Simulation summary

Formula, Symmetry, System, Theory, Result
trigonal Ba3MnSn2O9, "P-3m1, No. 164", "neutral manganese-on-tin antisite defect (Mn_{Sn}), 30 atoms per supercell", PBEsol+DMFT, maximum long-time d-shell magnetic moment in the paramagnetic phase 3.041 μB; largest instantaneous d-shell magnetic moment 3.236 μB
hexagonal Pd3In, "P63/mmc, No. 194", "(0001) slab, 15.9-Å-thick slab", PBEsol+DMFT, maximum long-time d-shell magnetic moment in the paramagnetic phase 0.015 μB; largest instantaneous d-shell magnetic moment 0.665 μB; effective mass enhancement 1.037
Rb2NbBr4I2, I4/mmm, -, PBEsol+DMFT, maximum long-time d-shell magnetic moment in the paramagnetic phase 0.954 μB; largest instantaneous d-shell magnetic moment 1.700 μB
tetragonal Cu2ZnSnSe4, "I-42m, No. 121", "rhodium atom occupying a copper lattice site (Rh_{Cu}), 10% Rh substitution", PBEsol+DMFT, maximum long-time d-shell magnetic moment in the paramagnetic phase 1.410 μB; largest instantaneous d-shell magnetic moment 1.675 μB
KFe2Se3, Cmcm, -, PBEsol+DMFT, maximum long-time d-shell magnetic moment in the paramagnetic phase 0.765 μB; largest instantaneous d-shell magnetic moment 1.987 μB; effective mass enhancement 1.897
Cs2NiCl5, I4mm, "(100) surface, 7.2 Å film", PBEsol+DMFT, maximum long-time d-shell magnetic moment in the paramagnetic phase 1.042 μB; largest instantaneous d-shell magnetic moment 1.386 μB
hexagonal Mg2RuIn, "P63/mmc, No. 194", "(0001) slab, 4.2-Å-thick slab", PBEsol+DMFT, maximum long-time d-shell magnetic moment in the paramagnetic phase 0.252 μB; largest instantaneous d-shell magnetic moment 1.394 μB; effective mass enhancement 1.187
trigonal Ti4Cr2C3N3, "P3m1, No. 156", "phosphorus atom occupying a carbon lattice site (P_{C}) (site 3 of 3), substituted fraction x = 1/12", PBEsol+DMFT, maximum long-time d-shell magnetic moment in the paramagnetic phase 2.318 μB; largest instantaneous d-shell magnetic moment 2.780 μB
hexagonal Nb4B2SnAs, "P-6m2, No. 187", "tantalum atom occupying a niobium lattice site (Ta_{Nb}) (site 1 of 2), substituted fraction x = 1/16", PBEsol+DMFT, maximum long-time d-shell magnetic moment in the paramagnetic phase 0.076 μB; largest instantaneous d-shell magnetic moment 1.707 μB
hexagonal MnPd3, "P63/mmc, No. 194", "neutral palladium-on-manganese antisite defect (Pd_{Mn}), 24 atoms per supercell", PBEsol+DMFT, maximum long-time d-shell magnetic moment in the paramagnetic phase 4.133 μB; largest instantaneous d-shell magnetic moment 4.209 μB
monoclinic BaYMnS4, "P21/m, No. 11", -, PBEsol+DMFT, maximum long-time d-shell magnetic moment in the paramagnetic phase 3.616 μB; largest instantaneous d-shell magnetic moment 3.778 μB
monoclinic Ti2Nb2C3, "C2/m, No. 12", "(001) slab, 5.3-Å-thick slab", PBEsol+DMFT, maximum long-time d-shell magnetic moment in the paramagnetic phase 0.150 μB; largest instantaneous d-shell magnetic moment 1.694 μB; effective mass enhancement 1.108